Computed values

* CaIrO₃ in P6₃22: DFT (r2SCAN) cohesive energy including spin-orbit coupling 5.24 eV/atom